{"compound": "RuCo4NiCu2", "space_group": "Immm", "method": "SevenNet-l3i5 (machine-learned potential)", "remark": "doubtful: the cell and its end members may not have kept one structure", "enthalpy of mixing ΔH_mix from the Immm end members RuNi5Cu2 and RuCo5Cu2 [meV/atom]": 1.408}